Bi on Mo's site in amorphous Mo2C (mean over sites) was studied in RPBE on r2SCAN geometries (remark: not checked against measurements; a learned potential made the glass; some hops end in hardly any well; only 2 sites gave a value; sites were chosen for an easy hop of the host's atom), where its migration energy for exchange with a neighbouring Mo vacancy equals 0.57 eV.